DFT results

MACE-MPA-0 (machine-learned potential) gives the (11-20) surface of KTaO3 (space group R-3) (8.1 Å film) a surface energy σ of 0.44 J/m^2. DFT-HSE06 predicts that the (11-20) facet of rhombohedral Cd2In2O5 (space group R3m) (7.1 Å slab) has a valence band maximum below the vacuum level of 6.51 eV.